Computed values

B2GP-PLYP-D3(BJ)//ωB97X-D3(BJ) predicts that gaseous CuF(OH) (name: fluoro(hydroxo)copper) (remark: not checked against measurements; the double hybrid and the other functionals disagree; an electronic state is unsure) has an anion vertical detachment energy of 3.86 eV. HSE predicts that the point defect Cu_In in bixbyite In2O3 (Ia-3, cubic) (charge 0, spin 1, on the In site with 6 O at a mean 2.18 Å, about S6 symmetry, nucleus: In with 6 O at 2.13 to 2.24 Å, 3.81 Å from the atom with the most spin, mean of 6 alike) (remark: the isotropic part lacks core polarization) has an isotropic ¹¹⁵In hyperfine coupling a of -14.4 MHz and an axial ¹¹⁵In hyperfine coupling b (A∥ = a + 2b) of 1.23 MHz. PBE0-D3(BJ) predicts that gaseous YCl2I has a Y-Cl distance (centre to ligand) of 2.423 Å, a Y-I distance (centre to ligand) of 2.813 Å, an intrinsic atomic orbital charge on the central Y of 1.22 e and a Bader charge on the central Y of 2.10 e. HSE06-D3(BJ) on r2SCAN+rVV10 geometries predicts that an antiparallel bilayer of boron phosphide on MoS2 in AbA Cb stacking (stacking notation starts at the bottom, capitals mark anions, common in-plane lattice imposed on the layers) (remark: not checked against measurements) has an electrostatic potential step (vacuum above minus below) of 227.5 mV. rev-vdW-DF2 predicts that the B2(a) → 2 B(a) step on a NbSi2(10-12) slab with Si termination (remark: the surface itself rearranges; a lower path, on which other bonds change too, may exist) has a B-B distance in the transition state (breaking bond) of 2.38 Å, a magnitude of the transition state's imaginary frequency (rigid slab) of 96 cm-1, a net Bader charge on the adsorbate in the transition state of -2.19 e and a zero-point correction to the forward barrier of -0.05 eV. optB88-vdW//rev-vdW-DF2 predicts that SiHN(C(CH3)(NCH3))(CH3) adsorbed on Si-terminated MnP-type RhSi(011) (axes b < a < c) (remark: the same calculation in rev-vdW-DF2 missed its lab check) has a formation energy (against CH4(g), NH3(g), SiH4(g) and H2(g)) of 1.58 eV. transition-state theory on optB88-vdW//r2SCAN+rVV10 predicts that the reaction Ru(chd)(CO)3 → Ru(chd)(CO)2* + CO* (Ru(chd)(CO)3 = tricarbonyl(1,3-cyclohexadiene)ruthenium) at a full inhibitor layer of pyridine (bound by pyridine → pyridine*; 2.5 per nm²) on clean Ru(0001) (A = 1.57 nm², P = 10 Pa) (remark: not checked against measurements; from a constrained structure, not a true saddle; the inhibitors move aside, over an unknown barrier; the rate leaves out the wait in a deeper state, so may be far too fast; the top may be a constrained point on the way into the layer; with estimated vibrations) has a log10 of the net rate per site in s⁻¹, ignoring competing reactions (150 °C) of -11.7, a log10 of the net rate per site in s⁻¹, ignoring competing reactions (250 °C) of -10.1 and a log10 of the net rate per site in s⁻¹, ignoring competing reactions (350 °C) of -9.1. HSE predicts that the point defect Ga_Hf in HfZrO4 (Pc, monoclinic) (polar orthorhombic phase, Hf and Zr in alternate (001) planes, charge 0, spin 1/2, about C1 symmetry, nucleus: O with 1 Ga at 2.03 Å, 1 Hf at 2.36 Å and 1 Zr at 2.36 Å, with the most spin) (remark: a lower, rearranged state exists) has an isotropic ¹⁷O hyperfine coupling a of -50.5 MHz, an axial ¹⁷O hyperfine coupling b (A∥ = a + 2b) of -124 MHz, a quadrupole coupling eQVzz/h of ¹⁷O of -13.2 MHz, a field-gradient asymmetry η of 0.33, a net spin on the atom (in its Voronoi cell) of 0.831 electrons and a net s spin on the atom (in its PAW sphere) of 0.012 electrons. r2SCAN on HSE06 geometries gives Ge on Si's site next to interstitial H in α-quartz SiO2 (P3221) (charge 0, spin 1/2, about C1 symmetry, nucleus: Si with 4 O at 1.60 to 1.61 Å, 3.21 Å from the atom with the most spin) (remark: this charge is never the stable one; the isotropic part lacks core polarization) an isotropic ²⁹Si hyperfine coupling a of -14.6 MHz and an axial ²⁹Si hyperfine coupling b (A∥ = a + 2b) of -1.66 MHz. r2SCAN+rVV10 predicts that ZB Al0.67Sc0.33N containing germanium dopants on 6.25% of cation sites and compensating cation vacancies at a site fraction of 2.08% (no applied stress, one SQS realization with cell contents Al28Sc16Ge3N48) has a mean Bader charge of Al of 2.48 e, a mean Bader charge of Sc of 1.87 e, a mean Bader charge of Ge of 2.01 e and a mean Bader charge of N of -2.20 e. rev-vdW-DF2//r2SCAN+rVV10 predicts that the etch reaction Cu(s) + 2 HCl(g) + PMe3(g) → CuCl2(PMe3)(g) + H2(g) of bulk copper (Fm-3m) (remark: only r2SCAN+rVV10 has a lab check's verdict) has an overall reaction energy per atom removed of -0.32 eV. a collision-limit estimate on PBE0-D3(BJ) gives the gas-phase reaction MoCl2(OH)3 → MoCl(OH)3 + Cl (remark: not checked against measurements) a log10 of an upper bound on the high-pressure rate constant in s⁻¹ (200 °C) of -12.2, a log10 of an upper bound on the high-pressure rate constant in s⁻¹ (300 °C) of -7.2 and a log10 of an upper bound on the high-pressure rate constant in s⁻¹ (400 °C) of -3.7. CCSD(T)//ωB97X-D3(BJ) gives the unimolecular gas-phase decomposition of IrCl(NH2) to IrCl + NH2 (remark: not checked against measurements; a ground state's spin is unsure; spin-contaminated) a bond dissociation energy at 0 K of 3.56 eV. ωB97M-V//ωB97X-D3(BJ) gives the gas-phase dissociative ionization e⁻ + WMe4 → WMe3⁺ + CH3 + 2 e⁻ (remark: not checked against measurements; a ground state's spin is unsure) a thermochemical threshold energy at 0 K of 9.92 eV. r²SCAN predicts that the point defect Cd_Al in α-Al2O3 (R-3c, rhombohedral) (ground-state structure at each charge state q) (remark: the supercell may bias an open shell's anisotropy; not checked against measurements) has a lowest principal value of the elastic dipole (positive if it expands the crystal) (charge +1, Fermi level at the valence band top) of 15.2 eV, a middle principal value of the elastic dipole (positive if it expands the crystal) (charge +1, Fermi level at the valence band top) of 15.2 eV and a highest principal value of the elastic dipole (positive if it expands the crystal) (charge +1, Fermi level at the valence band top) of 21.1 eV. HISS gives an N vacancy near the interface of SiO2 on Si3N4 (6.2 Å into the amorphous Si3N4 from interface 2, at a site bonded to 3 Si) (remark: one site in one model; a nearby site is lower; a lower state of another sort isn't counted; the same calculation in HSE06 missed its lab check) an effective correlation energy U (charge +1) of 1.09 eV and an effective correlation energy U (charge 0) of 1.22 eV.